Calculated properties

amorphous TiO<sub>2</sub> with 4.1 OH per 100 Å² of surface, reaction O-H* + MoO2Cl2 → O-MoO2Cl* + HCl at a full inhibitor layer of ethanol (bound by EtOH + OH* → C2H5O* + H2O; 4.1 per nm²), less one molecule per cell,, 10 Pa gas pressure, 1.46 nm² cell | transition-state theory on HSE06-D3(BJ)//r2SCAN+rVV10 (remark: not checked against measurements; from a constrained structure, not a true saddle; one patch of a glass that a learned potential made; the products lie above the transition state; with estimated vibrations) | lg(r<sub>net</sub> / s⁻¹) per site, competing pathways excluded, T = 250 °C -0.1 | lg(r<sub>net</sub> / s⁻¹) per site, competing pathways excluded, T = 400 °C 1.0 | lg(r<sub>net</sub> / s⁻¹) per site, competing pathways excluded, T = 550 °C 1.0
bixbyite In2O3 (Ia-3), Al on In's site, on the 8a site with 6 O neighbours at a mean 2.18 Å | DD-RSH-CAM (remark: a further charge may be stable) | lowest stable charge state 0.00 e